{"formula": "a-HfO2 (6.7 OH/nm²)", "case": "reaction O-H* + Ru(tmm)(CO)3 → O-Ru(CO)3(tmm·H)* (Ru(tmm)(CO)3 = tricarbonyl(trimethylenemethane)ruthenium) at a full inhibitor layer of butylphosphonic acid (bound by BuPO3H2 + OH* → PC4H10O3* + H2O; 3.3 per nm²), 1.19 nm² cell", "xc": "ωB97M-V//r2SCAN+rVV10", "remark": "not checked against measurements; one patch of a glass that a learned potential made", "ΔE, separated reactants → adsorbed products [eV]": 0.42}
{"formula": "the reaction cyclo[CH(O)CHCHCHCH]* → CHCHCHCHCHO* on Ru(0001)", "xc": "rev-vdW-DF2", "remark": "not checked against measurements", "ΔrE for separately adsorbed species [eV]": -0.54}
{"formula": "decomposition of adsorbed SiH2OH to adsorbed SiH2 and adsorbed OH on the W(110) surface", "xc": "rev-vdW-DF2", "remark": "not checked against measurements", "ΔrE for separately adsorbed species [eV]": -0.19}
{"formula": "loss of the CH3C(O)CHC(CH2)O ligand from adsorbed Rh(CH3C(O)CHC(CH2)O)(C2H4)2, giving Rh(C2H4)2* + CH3C(O)CHC(CH2)O*, on Rh(111)", "xc": "rev-vdW-DF2", "remark": "this method puts whole depositions too far uphill", "ΔrE for separately adsorbed species [eV]": 0.05}
{"formula": "dissociation of adsorbed CH3CCHC into adsorbed CH2CCHC and H on the Ni/Si-terminated NiSi(111) surface", "xc": "r2SCAN+rVV10//rev-vdW-DF2", "remark": "not checked against measurements", "ΔrE for separately adsorbed species [eV]": 0.05}
{"formula": "the reaction tmeda* → CH3N(CH3)CH2CHN(CH3)CH3* + H* on Si-terminated CoSi2(111)", "case": "tmeda: tetramethylethylenediamine", "xc": "RPBE//rev-vdW-DF2", "remark": "not checked against measurements", "ΔrE for separately adsorbed species [eV]": 0.25}
{"formula": "decomposition of adsorbed CH3N(C)CH2CN(CH)CH3 to adsorbed CH3N(C)CH2CNCH3 and adsorbed CH on the Ni(111) surface", "xc": "RPBE//rev-vdW-DF2", "remark": "not checked against measurements", "ΔrE for separately adsorbed species [eV]": -0.88}
{"formula": "a-SiO2 (4.1 OH/nm²)", "case": "reaction O-[C3H9Si]* + Hf(OiPr)4 → O-Hf(OiPr)3* + [C3H9Si]OiPr (Hf(OiPr)4 = tetraisopropoxohafnium) at a full inhibitor layer of (dimethylamino)trimethylsilane (bound by SiMe3(NMe2) + H* → SiC3H9* + C2H7N; 2.8 per nm²), less one molecule per cell,, 1.45 nm² cell", "xc": "optB88-vdW//r2SCAN+rVV10", "remark": "not checked against measurements; one patch of a glass that a learned potential made; the slab has a lower form", "ΔE, separated reactants → adsorbed products [eV]": -1.09, "net reaction energy with reactants and products at infinite separation [eV]": -0.74}
{"formula": "reaction CH4* → CH3* + H* on Al/Ni-terminated NiAl(110) precovered with 5.3 CH3 per nm²", "case": "0.94 nm² cell", "xc": "optB88-vdW//rev-vdW-DF2", "remark": "not checked against measurements", "ΔrE for separately adsorbed species [eV]": 0.67}
{"formula": "the reaction CH3C(CH3)NH* → CH3C(CH3)N* + H* on Mo(111)", "xc": "RPBE//rev-vdW-DF2", "remark": "not checked against measurements", "ΔrE for separately adsorbed species [eV]": -0.35}
{"formula": "otherwise clean silicon (001)-(2×1) surface", "case": "reaction GeH2* → GeH* + H* (decomposition of an adsorbed fragment; the group's H moves to a surface Si atom that is bonded to its site) bridging neighbouring atoms of two dimers in one row (Si and Si), 2.36 nm² cell", "xc": "r2SCAN+rVV10", "remark": "not checked against measurements; a state with two lone dangling bonds may have a lower, spin-polarized form", "reaction energy, E(products) − E(reactants) [eV]": -0.13}
{"formula": "CH3CH2CH3(ads) → CH3CH2CH2(ads) + H(ads) on Si-terminated PtSi(011) (axes b < a < c)", "xc": "r2SCAN+rVV10//rev-vdW-DF2", "remark": "not checked against measurements", "ΔrE for separately adsorbed species [eV]": -1.36}
{"formula": "a-TiO2 (4.1 OH/nm²)", "case": "reaction BuPO3H2 → O2P(OH)Bu* + H* (by O-H scission; BuPO3H2 = butylphosphonic acid), 1.46 nm² cell", "xc": "r2SCAN+rVV10", "remark": "not checked against measurements; one patch of a glass that a learned potential made", "ΔE, separated reactants → adsorbed products [eV]": -2.41}
{"formula": "decomposition of adsorbed CHCHC to adsorbed CHC and adsorbed CH on the Ir(211) surface", "xc": "rev-vdW-DF2", "remark": "not checked against measurements", "ΔrE for separately adsorbed species [eV]": -0.16}
{"formula": "clean TiN (100) facet", "case": "reaction MoO2Cl2 → MoO2Cl* + Cl* at a full inhibitor layer of butylamine (bound by BuNH2 → C4H10N* + ½ H2; 5.6 per nm²), 1.78 nm² cell", "xc": "r2SCAN+rVV10", "remark": "not checked against measurements; the inhibitors move aside, over an unknown barrier", "ΔE, separated reactants → adsorbed products [eV]": -3.75}
{"formula": "reaction CO* → C* + O* on Ni-terminated δ-Ni2Si(100) (axes b < a < c)", "xc": "rev-vdW-DF2", "remark": "not checked against measurements", "ΔrE for separately adsorbed species [eV]": 1.30}